We ran PBEsol on HSE06 geometries on a complex of silicon incorporated on the aluminum sublattice and calcium incorporated on the aluminum sublattice in w-aluminum nitride (charge +1, spin 1/2, about C1 symmetry, nucleus: Al with 4 N at 1.86 to 1.90 Å, 1.9 Å from the atom with the most spin, the higher in isotropic coupling's size of 2 such) and found that its ²⁷Al quadrupolar coupling constant is 4.82 MHz and its site spin magnetisation (Voronoi-cell integration) is -0.002 electrons. When an O atom (bonded to 1 Ga and 2 Zn at 1.81 to 1.96 Å) in non-crystalline Ga-Zn oxide of metal composition Ga:Zn = 1:2 (defect-free, quenched sample 6) is calculated with HSE06 on r2SCAN geometries (remark: such values missed their lab check; a learned potential made the glass), the nuclear quadrupole coupling constant C_Q of ¹⁷O is 3.81 MHz. When the etch step (*N)SiF3 + HF(g) + MeOH(g) → *NH + CH3OH(g) + SiF4(g) (HF breaking the last Si-N back bond, with MeOH as the proton's relay; once the site has reacted with 2 HF; the site also has a dative bond) on β-phase Si3N4 (0001) surface functionalized with NH2 at 6.0 groups/nm² and NH at 6.0 groups/nm² (1.50 nm² cell) is calculated with r2SCAN+rVV10 (remark: the reference surface relaxed to a lower form), the zero-point vibrational energy (ZPVE) correction to the coadsorption energy of the two unreacted molecules is 0.12 eV and the vibrational zero-point energy of the separated products relative to that of the separated reactants is 0.09 eV. When one additional C atom incorporated in an amorphous Ta50Si20N30 matrix (in one cell, at the highest saddle of the easiest endless path, with nearby atoms Si 1.91, Ta 2.11, Ta 2.15, Ta 2.33, Ta 2.53 Å away, without zero-point energy) is calculated with RPBE on rescaled r2SCAN geometries (remark: not checked against measurements; a cell of the glass isn't fully settled; the settled glass's own saddles weren't calculated, which makes the barrier unsure; a most stable site has a host atom moved to another place, and a lower one may have been missed; for H in metallic glasses such barriers are mostly above the measured ones; a learned potential made the glass), the diffusivity activation energy (Ea) is 2.70 eV. When a complex of a gallium vacancy and zinc incorporated on the gallium sublattice in wurtzite gallium nitride [P6_3mc, no. 186] (net spin 0 μB at charge 0 and 1 μB at charge -1, in a metastable form at charge -1) is calculated with HISS (remark: the same atoms are lower as another defect), the total mass-weighted distortion ΔQ (0/-1) is 2.15 amu^½ Å and the maximum atomic displacement between charge states 0 and -1 is 0.12 Å. When the binding of I⁻ to [RuI(H2O)5]²⁺ in aqueous solution to form [RuI2(H2O)4]⁺ and H2O is calculated with r2SCAN-D4/SMD//B3LYP-D4 with 12 explicit outer waters (remark: the same calculation in ωB97M-V/SMD missed its lab check; the method's mean absolute error on like measurements is 2.9 log units), the log10 of the complex formation constant at 25 °C is 2.4. We ran harmonic transition-state theory on rev-vdW-DF2 on SiHCl3(ads) → SiHCl2(ads) + Cl(ads) on Si-terminated tetragonal MoSi2(112), N(CH3)2-precovered at 4.0 nm⁻² (1.24 nm² cell) (remark: this method missed its lab check on clean surfaces' barriers; the barrier may be too low, as DFT didn't follow the whole path) and found that its 200 °C forward rate constant, log10(k/s⁻¹) is 2.3, its 300 °C forward rate constant, log10(k/s⁻¹) is 4.3, its 400 °C forward rate constant, log10(k/s⁻¹) is 5.6, its 300 °C reverse rate constant per site at unit coverages, log10(k/s⁻¹) is 1.8 and its log₁₀ of the reaction probability per gas-surface collision at 300 °C, without blocking by the layer is -9.4. We ran G0W0@ωB97X-D3(BJ)//ωB97X-D3(BJ) on gaseous Ca(O2CH) (name: (formato)calcium) (remark: not checked against measurements) and found that its vertical ionization energy from occupied level 1 (counted from the HOMO, degenerate levels as one) is 5.8 eV, its vertical ionization energy from occupied level 2 (counted from the HOMO, degenerate levels as one) is 11.4 eV, its vertical ionization energy from occupied level 3 (counted from the HOMO, degenerate levels as one) is 11.8 eV, its vertical ionization energy from occupied level 4 (counted from the HOMO, degenerate levels as one) is 15.2 eV, its vertical ionization energy from occupied level 5 (counted from the HOMO, degenerate levels as one) is 16.0 eV and its vertical ionization energy from occupied level 6 (counted from the HOMO, degenerate levels as one) is 16.8 eV. We ran optB88-vdW on rev-vdW-DF2 geometries on an ordered monolayer of the sulfonic acid C4H10O3S (R-SO3H → RSO3* + H*, R = butyl, H* on a surface anion) on bare m-ZrO2(001) surface (2.48 molecules per nm², 2 per cell) (remark: not checked against measurements; the surface may rebuild to a lower form; includes a rearrangement of the surface) and found that its monolayer formation energy per molecule from the uncoated substrate and the vapor (negative values favorable) is -3.25 eV. We ran RPBE on rescaled r2SCAN geometries on a free-standing 1.2 nm thick (11-20) film of Ni2Al3 [P-3m1] (6 atomic layers) (remark: this method missed its lab check on elements' work functions) and found that its work function is 4.58 eV. We ran LAK on r2SCAN geometries on a Ga atom (bonded to 4 O; 3.94 Å from the defect) at interstitial H (charge +1; as a hydroxyl; nearest metals Ga at 2.2 Å, Ga at 2.4 Å, Ga at 2.7 Å, Ga at 2.7 Å and Ga at 2.8 Å) in non-crystalline In-Ga oxide of metal composition In:Ga = 1:2 (remark: such values missed their lab check; a learned potential made the glass; includes a lasting rearrangement of the glass) and found that its ⁷¹Ga C_Q is 21.4 MHz. We ran DFT (PBEsol) on the band of the wag of SH2 bonded to Zn (mixed with the rock of SH2 bonded to Zn; the lower in wavenumber of 2 such; 2 modes per cell) at the reacting site before the step S-H* + HfCl4 → S-HfCl3* + HCl on cubic (zinc-blende) ZnS(110) with H2S adsorbed two-thirds molecularly and one-third dissociatively as SH and H, at one molecule per surface Zn site (1.2 nm² cell) and found that its harmonic vibrational frequency (intensity-weighted average) is 517 1/cm.